Computed values

## HfPt₂S₃Se₃ (P3m1, trigonal), bismuth dopant on a selenium site (BiSe) (site 2 of 3), 1 of 12 replaced
HSE06+D3(BJ) results
remark: doubtful: it includes the strain energy of another functional's geometry
substitution energy: 2.81 eV

## PdNi₅Se₈ (F4̄3m, cubic)
MACE-MPA-0 (machine-learned potential) results
formation energy: -0.32 eV per atom

## Au₃Sn₂Bi (P2₁/m, monoclinic)
GGA-PBEsol results
bulk modulus: 83 GPa

## PtPdNi₂Ge₄ (Pm, monoclinic), gallium dopant on a platinum site (GaPt), 1 of 4 replaced
HSE12s results
density of states within about 0.4 eV of the Fermi level: 0.253 states/eV per atom

## FrLi₃S₂ (P3̄m1, trigonal)
GGA-PBEsol results
calculated band gap: 2.44 eV

## Mn3B2 (P4/mbm), (101) surface, 5.1 Å film
GGA-PBEsol results
density of states within about 0.2 eV of the Fermi level: 0.878 states/eV per atom
spin polarisation near the Fermi level: 19.31 %
largest spin moment on one atom: 2.728 μB

## Fe₅Ir (Cmmm, orthorhombic)
GGA-PBEsol results
longitudinal speed of sound in a polycrystal: 5.495 km/s
transverse speed of sound in a polycrystal: 2.942 km/s
elastic Debye temperature: 430.2 K

## Y₃RhGa₃Sn₂, (101̄0)-oriented film, slab thickness of about 12 Å, indexed in the ordered cell, Sn atoms nearest the surface replaced with Ge
HSE06 results
density of states within about 0.2 eV of the Fermi level: 0.263 states/eV per atom

## MgNiIn₅ (P4/mmm, tetragonal), silver dopant on a magnesium site (AgMg), 1 of 4 replaced
MS-B86bl results
remark: doubtful: it includes the strain energy of another functional's geometry
substitution energy: 0.62 eV

## CaAu3Al7 (R-3c), neutral Al vacancy (9-fold site), 44-atom cell
GGA-PBEsol results
density of states within about 0.4 eV of the Fermi level: 0.381 states/eV per atom

## (010)-oriented Rh₆NiAl₅ surface (Cmmm, orthorhombic), film thickness 18.8 Å
r²SCAN results
density of states within about 0.2 eV of the Fermi level: 0.361 states/eV per atom
spin polarisation near the Fermi level: -30.93 %
largest spin moment on one atom: 1.060 μB

## K₄Sr₃CdBi₄ (I4̄2m, tetragonal)
r²SCAN results
formation energy: -0.75 eV per atom

## AgFeAsO₄ (I4̄, tetragonal)
LDA results
magnetic moment: 0.57 μB per atom

## L12 TiPt₃, iron dopant on a titanium site (FeTi), 1 of 8 replaced
HSE06 results
spin polarisation near the Fermi level: -23.03 %
net spin moment of the cell: 4.982 μB
largest spin moment on one atom: 3.907 μB

## (110)-oriented NbRhAu surface (I4mm, tetragonal), film thickness 11.9 Å
r²SCAN results
calculated band gap: 0.00 eV

## YCo₂In (Pmma, orthorhombic), cadmium dopant on an indium site (CdIn), 1 of 8 replaced
r2SCAN+rVV10 results
density of states within about 0.4 eV of the Fermi level: 0.671 states/eV per atom
spin polarisation near the Fermi level: -32.20 %
net spin moment of the cell: 26.26 μB
largest spin moment on one atom: 1.908 μB

## Ba₂Mg₂Sb₃ (P1̄, triclinic), neutral hydrogen in an interstitial position (Hᵢ), cell size N_atoms = 28
MS-B86bl results
net spin moment of the cell: 1.001 μB
largest spin moment on one atom: 0.110 μB

## (112̄0)-oriented BaRhCu₂ surface (R3m, rhombohedral), film thickness 6.4 Å
r2SCAN+SOC results
density of states within about 0.2 eV of the Fermi level: 0.541 states/eV per atom

## TiV₂Ge₂ (P4/mbm, tetragonal)
r2SCAN+rVV10 results
remark: doubtful: it includes the strain energy of another functional's geometry
formation energy: -0.44 eV per atom

## (010)-oriented ordered In₀.₂Ga₀.₄Al₀.₄Sb surface (Cm, monoclinic), film thickness 8.8 Å
HISS results
ionization energy: 5.29 eV

## copper(I) oxide (Pn3̄m, cubic), phosphorus dopant on a copper site (PCu), 1 of 32 replaced
GGA-PBEsol results
remark: doubtful: the moment doesn't fit the electron count, so bands are partly filled on this k-mesh
net spin moment of the cell: 1.407 μB
largest spin moment on one atom: 0.213 μB

## D022 VPt3 (I4/mmm), In substituting for V, 1 in 9
r²SCAN results
remark: doubtful: two programs disagree under PBEsol
net spin moment of the cell: 7.353 μB
largest spin moment on one atom: 1.399 μB

## CsUCuSe3 (Cmcm), neutral Cu-on-U antisite, 36-atom cell, from the pure elements
HSE06 results
remark: doubtful: it includes the strain energy of another functional's geometry
formation energy: 6.53 eV

## ordered In₀.₇₅Ga₀.₂₅Te₀.₂₅S₀.₇₅ (Pm, monoclinic)
GGA-PBEsol results
bulk modulus: 35 GPa

## BaMg₂AuZn (I4mm, tetragonal)
GGA-PBEsol results
bulk modulus: 43 GPa

## PdNi₃ (R3̄m, rhombohedral)
PBEsol+DMFT results
largest lasting moment of a d shell in the paramagnet: 0.446 μB
largest instantaneous moment of a d shell: 1.054 μB
mass enhancement of the quasiparticles: 2.596

## germania, (001)-oriented film, approximately 10 Å thick, with Te on the outermost O sites
SCAN+rVV10 results
electron affinity: 4.07 eV

## MoVSe₄ (Pm, monoclinic), 2D sheet, number of layers: 2
r2SCAN+D3(BJ) results
mean distance to the nearest neighbour: 2.486 Å
height between the outermost atoms: 9.581 Å
mean spacing of the layers: 6.317 Å

## SrIrNiSb₂, (100)-oriented film, slab thickness of about 11 Å, indexed in the ordered cell, Ir atoms nearest the surface replaced with Rh
TM results
work function: 3.93 eV

## BeGaAlSe₄ (I4̄, tetragonal), lead dopant on an aluminum site (PbAl), 1 of 8 replaced
WC results
remark: doubtful: the moment doesn't fit the electron count, so bands are partly filled on this k-mesh
net spin moment of the cell: 0.717 μB
largest spin moment on one atom: 0.073 μB

## NaAgF₂ (P6₃/mmc, hexagonal), neutral silver vacancy defect (VAg), cell size N_atoms = 32
r²SCAN results
net spin moment of the cell: 1 μB
largest spin moment on one atom: 0.495 μB

## Ti5Cu2Al3 (P-1), neutral Cu vacancy, 30-atom cell, from the pure elements
HSE06 results
remark: doubtful: it includes the strain energy of another functional's geometry
formation energy: 1.98 eV